Simulation summary

scalar-relativistic r2SCAN predicts that the isolated neutral K–Mo diatomic system (best candidate found for the electronic ground state) has a ΔE from the lowest to the next-lowest electronic configuration found at R = 1.6 Å of 0.25 eV, a ΔE from the lowest to the next-lowest electronic configuration found at R = 1.8 Å of 0.02 eV, a ΔE from the lowest to the next-lowest electronic configuration found at R = 2 Å of 0.56 eV, a ΔE from the lowest to the next-lowest electronic configuration found at R = 2.2 Å of 0.68 eV, a ΔE from the lowest to the next-lowest electronic configuration found at R = 2.4 Å of 0.78 eV and a ΔE from the lowest to the next-lowest electronic configuration found at R = 2.6 Å of 0.66 eV.
ωB97M-V//ωB97X-D3(BJ) gives the gas-phase dissociation CuCp2⁺ (rearranged) → CuCp⁺ + Cp (remark: not checked against measurements) a dissociation energy D_0 of 3.27 eV.
B2GP-PLYP-D3(BJ)//ωB97X-D3(BJ) predicts that dissociative electron ionisation of an isolated PtOCl molecule giving neutral PtCl, O⁺ and 2 outgoing electrons (remark: not checked against measurements; a ground state's spin is unsure) has a 0 K thermochemical threshold energy of 17.52 eV.
rev-vdW-DF2//r2SCAN+rVV10 gives the reaction OH(surface) + HCl(g) → Cl(surface) + H2O(g) on wurtzite ZnO(0001) hydroxylated with 5.6 bridging OH per nm², after substitution of 3.7 OH per nm² by Cl (lateral cell area of 1.08 nm²) (remark: not checked against measurements; the polar slab has an unscreened field) an average reaction energy from zero to this coverage of -1.01 eV and a mean energy change of the reaction on going from 1.9 nm⁻² to this coverage of -0.93 eV.
r2SCAN+rVV10 gives (2,4-dimethylpentadienyl)(ethylcyclopentadienyl)ruthenium adsorbed on a-Si₃N₄ with 4.3 NH₂/nm² and 4.3 NH/nm² (lateral cell area: 1.16 nm²) (remark: one patch of a glass that a learned potential made; the slab has a lower form) a Δμ_z of the cell on adsorption, with z along the outward normal and positive meaning positive end outward of 0.13 e Å, a zero-point energy correction to the adsorption energy of 0.03 eV and a ΔS_ads (harmonic, 250 °C, 1 bar) of -195 J/(mol K).
RPBE//rev-vdW-DF2 predicts that the elementary step *SiCl → *Cl + *Si on the Si-terminated tetragonal WSi₂(112) surface has a transition-state energy relative to the adsorbed reactant of 0.38 eV.
HSE06 predicts that B incorporated on the Ge sublattice in alpha-quartz GeO₂ (charge +1, spin 1, about C1 symmetry, nucleus: B with 4 O at 1.38 to 1.56 Å, part of the defect, 1.56 Å from the atom with the most spin) (remark: a lower, rearranged state exists; in a test radical the isotropic part was over 25% off the all-electron value) has a smallest-magnitude ¹¹B A-tensor principal component of -17.0 MHz, an intermediate-magnitude principal value of the ¹¹B hyperfine tensor of -18.8 MHz, a ¹¹B hyperfine tensor eigenvalue of largest magnitude of -20.3 MHz and a core-polarization contribution to the ¹¹B isotropic hyperfine coupling constant of 2.02 MHz.
PBEsol gives L1₁-ordered PtCu (remark: not checked against measurements) a ρλ along the a axis at constant λ of 6.71 ×10⁻¹⁶ Ω m², a c-axis ρ₀λ figure of merit in the constant-mean-free-path approximation of 14.5 ×10⁻¹⁶ Ω m² and a ρλ averaged over directions at constant λ of 8.17 ×10⁻¹⁶ Ω m².
r2SCAN predicts that the hcp Ru(0001) / 2 atomic planes of bcc Ta(110) / hcp Ru(0001) junction (bottom-to-top order, 11:9:11 commensurate interface supercell (surface cells per layer), max. strain 0.1%, layer-to-layer twist of close-packed rows 5°, then 5°) (remark: an idealized interface) has a net Bader charge of the lower Ru normalized to interface area of -5.4 e/nm², an areal Bader charge density of the Ta of 10.8 e/nm² and a net Bader charge per unit area of the upper Ru of -5.4 e/nm².
ωB97X-D3(BJ) predicts that the transition state for the gas-phase silylation reaction VOCl₃ + Si₂H₆ → VO(SiH₃)Cl₂ + SiH₃Cl (singlet-state reaction) has a V-Cl distance (breaking bond) of 2.42 Å, a bond order (Mayer) of the V–Cl bond undergoing cleavage of 0.58, a length of the Si-Si bond being cleaved of 2.60 Å, a breaking-bond Si-Si bond order (Mayer) of 0.38, a length of the forming V–Si bond of 2.59 Å and a Mayer bond order of the developing vanadium–silicon bond of 0.68.
HSE06 + one-dimensional multiphonon theory gives Pt incorporated on the Ga sublattice in zinc-blende GaAs in F4̄3m (μ_tot(q = +1) = 2 μB, μ_tot(q = 0) = 3 μB) (remark: the spin is unsure; from an extrapolated curve; such values missed their lab check badly, and real capture can be far faster) a hole capture cross section by direct multiphonon emission at 300 K for the defect in charge state 0 of 1.7e-14 cm², a hole capture cross section by direct multiphonon emission at 150 K for the defect in charge state 0 of 1.1e-14 cm², a hole capture cross section by direct multiphonon emission at 450 K for the defect in charge state 0 of 1.9e-14 cm², a direct multiphonon rate coefficient for hole capture at T = 300 K into the defect with initial charge q = 0 of 2.6e-07 cm³/s and an apparent activation energy E_σ for hole capture at charge 0, from the cross-section near 300 K of 0.01 eV.
RPBE-D3//r2SCAN+rVV10 predicts that B₂H₆ over fluorinated m-HfO₂(001) (7.6 F_br per nm²) (coverage 0.95 per nm², reacted: 1 of its B on 1 O, 1 of its B on 1 Hf, 1 of its H on 1 Hf, rearranged, and in the adsorbate 1 B-H bond opened) (remark: not checked against measurements; one of several forms of this termination; the surface is metastable, as it has a lower form; other products may be lower) has an energy of reactive adsorption from the gas phase, negative for exothermic adsorption of -0.54 eV.
r2SCAN+rVV10//rev-vdW-DF2 gives C₂H₄* → CH₂CH* + H* on Ir(111) already carrying 3.9 × 10¹⁴ C adatoms/cm² (simulation cell of 1.03 nm² in the surface plane) (remark: the same calculation in rev-vdW-DF2 missed its lab check on clean surfaces' barriers; the search may have missed a lower arrangement of the layer; any barrier to entering the layer is left out) an apparent activation energy relative to the gas-phase reactant of -0.97 eV.
harmonic transition-state theory on RPBE//rev-vdW-DF2 predicts that SiH₃OH* → SiH₃* + OH* on Mo(111) (remark: it probably has a faster way to split; only an estimate, as no saddle converged) has a log10 of the forward rate constant in s⁻¹ at 200 °C of 12.0, a log10 of the forward rate constant in s⁻¹ at 300 °C of 12.2, a log10 of the forward rate constant in s⁻¹ at 400 °C of 12.4, a base-10 logarithm of the per-site reverse rate constant in s⁻¹ at 300 °C and unit coverages of 1.2 and a log10 of the reaction probability per gas-surface collision at 300 °C of 0.0.
r2SCAN with HSE06 band edges predicts that C incorporated on the Ti sublattice in tetragonal BaTiO₃ (growth conditions chosen to minimise the dopant's formation energy, chemical potentials of 0 eV (C) and -4.82 eV (Ti) referenced to the elements) (remark: the perfect host is probably unstable at 0 K; not checked against measurements) has a formation energy at the VBM for charge state +3 of 0.16 eV, a formation energy at the VBM for charge state 0 of 2.14 eV and a defect formation energy E^f for a mid-gap Fermi level of 2.14 eV.
RPBE//rev-vdW-DF2 gives CH₃N(CH₂)CHCHN(CH₂)CH₂* -> CH₃N(CH)CHCHN(CH₂)CH₂* + H* on δ-Ni₂Si(100) with Ni termination, in the b < a < c setting (remark: not checked against measurements) a reaction energy for separately adsorbed reactants and products of 0.41 eV.
r2SCAN-D4//PBE0-D3(BJ) gives the gas-phase reaction HfCl3(SH) → HfCl3 + SH (remark: not checked against measurements) a bond-breaking enthalpy at 298 K of 384.7 kJ mol⁻¹.
ωB97X-D3(BJ) gives gaseous RuOBr2⁻ (doublet, anion of: dibromooxoruthenium) a zero-point energy E_ZP of 0.118 eV.
r2SCAN+rVV10 gives an isolated Se atom on a suspended pristine bilayer of hexagonal SiO₂ (remark: r2SCAN+rVV10 missed the one such barrier measured; the atom probably desorbs more easily than it passes) an activation energy for crossing the sheet from the site where it lands of 1.00 eV.
r2SCAN ΔSCF on r2SCAN+rVV10 geometries predicts that a C atom (in C7H18NSi, which has no bond to the surface; bonded to 3 H and Si; C-Si 1.85 Å; one of 2 alike) of reacted trimethyl(pyrrolidino)silane (turned into C7H18NSi (with H from the slab, with no bond to the surface)) on TiN(111) with a complete O monolayer at the would-be N positions and 1/3 ML of H bound to O (1.08 nm⁻² coverage) (remark: its lab check passed, but had no case like this; an idealized termination; other products may be lower; the hole is probably overscreened in this small cell; a charge-transfer final state, so the main line may lie higher) has a BE(C 1s) relative to the Fermi edge with single-line experimental calibration of 285.85 eV.
RPBE-D3//r2SCAN+rVV10 gives Mo(C₆H₆)₂ on clean Cu₂O(111) (coverage 0.81 × 10¹⁴ cm⁻², molecular state) (remark: not checked against measurements; at best metastable, as a reacted form is lower in r2SCAN+rVV10) an E_ad (negative values indicate attraction to the surface) of -1.35 eV.
LDA predicts that Hf₀.₅Zr₀.₅O₂:Sc (Pca2₁, 12.5% cation-site substitution, 3.12% of O sites vacant for charge balance) (stress-free boundary conditions, one quasirandom Hf₁₄Zr₁₄Sc₄O₆₂ simulation cell, whole-cell polarization switching that swaps polar and spacer layers) (remark: not checked against measurements) has a ΔE_sw (switching barrier) of 38.2 meV per formula unit, an end-point energy difference of the switching path (final minus initial) at fixed dopant arrangement of 34.0 meV per formula unit and a switched charge density along c divided by two (P_s) of 40.3 μC cm⁻².
PBEsol on rescaled r2SCAN geometries gives Rh in Fm3̄m (remark: not checked against measurements) an area-normalized bulk ballistic conductance G_bal/A along [011] at 300 K of 2.33 ×10¹⁵ S/m².
CCSD(T)//ωB97X-D3(BJ) gives the gas-phase dissociative ionization e⁻ + Si2H5Cl → SiH3SiHCl⁺ + H + 2 e⁻ (parent molecule: chlorodisilane) (remark: not checked against measurements) a 0 K thermochemical threshold energy of 11.15 eV.
r2SCAN+rVV10 gives the reaction SiF4(g) → SiF3* + F* (dissociative adsorption) at the two atoms of one dimer (bare Si and bare Si) on (2×1)-reconstructed Si(001) slab with the remaining surface sites capped by H atoms (periodic cell with a 2.36 nm² cross section) a Si-Si distance at the transition state (a bond that the reaction forms) of 2.92 Å, a saddle-point distance R(F···Si) of the bond formed in the reaction of 2.18 Å and a TS bond length of the scissile Si-F bond of 1.65 Å.
ωB97M(2)//PBE0-D3(BJ) gives the gas-phase reaction BeEt2 → BeHEt + C2H4 (remark: not checked against measurements) an enthalpy of reaction at 298 K of 123.9 kJ mol⁻¹.
TASK gives an N vacancy near the interface of Al2O3 on GaN(0001) (4.1 Å into the GaN from interface 1, the Ga face, (0001), of GaN against Al2O3, at a site bonded to 4 Ga) (remark: one site in one model; the same calculation in HSE06 missed its lab check) a U_eff (q = +2) of -0.17 eV, a U_eff (q = +1) of 2.66 eV and a U_eff (q = 0) of 0.04 eV.
PBEsol on HSE06 geometries gives Co at an interstitial site in 4H-SiC in P6₃mc (4H polytype, charge +1, spin 1, about C3v symmetry, nucleus: Si with 4 C at 1.87 to 1.88 Å, 3.96 Å from the atom with the most spin, mean of 3 alike) an atomic spin population (Voronoi partitioning) of 0.019 electrons.
ωB97M-V//PBE0-D3(BJ) gives the gas-phase reaction AlH(NMe2)2 → AlH(NMe2) + NMe2 (remark: not checked against measurements) a bond-breaking enthalpy at 298 K of 390.7 kJ mol⁻¹, a ΔG_r at 298 K and 1 bar of 334 kJ mol⁻¹, a ΔG_r at 500 K and 1 bar of 295 kJ mol⁻¹ and a ΔG_r at 700 K and 1 bar of 256 kJ mol⁻¹.
HSE06 on r2SCAN geometries gives a Zn atom (bonded to 3 O and 1 H; to 4 O without the defect; 2.14 Å from the defect) at an O vacancy holding one H (charge +1; as H on metal; the missing O was bonded to 1 Ga and 3 Zn; nearest metals Ga at 1.7 Å, Zn at 2.0 Å, Zn at 2.3 Å, Zn at 2.6 Å and Ga at 3.8 Å) in a-InGaZnO₄ at a low density of 4.75 g/cm³ (remark: such values missed their lab check; a learned potential made the glass) a ⁶⁷Zn quadrupolar coupling constant C_Q of 44.4 MHz.
PBE0-D3(BJ)//ωB97X-D3(BJ) gives dissociative electron ionisation of an isolated CrO₂H₂ molecule giving neutral Cr(O)H₂, O⁺ and 2 outgoing electrons (remark: not checked against measurements; the double hybrid and the other functionals disagree) a 0 K thermochemical threshold energy of 18.29 eV.
PBEsol on rescaled r2SCAN geometries gives interstitial H paired with interstitial O in Cu in Fm3̄m (108-atom host supercell) (remark: not checked against measurements; only an order of magnitude, with no vibrational entropy) a log10 of the equilibrium association constant K = [XY]/([X][Y]) in dilute solution at 100 °C (pair and free-solute concentrations per host atom) of 1.8 and a log10 of the equilibrium association constant K = [XY]/([X][Y]) in dilute solution at 400 °C (pair and free-solute concentrations per host atom) of 1.7.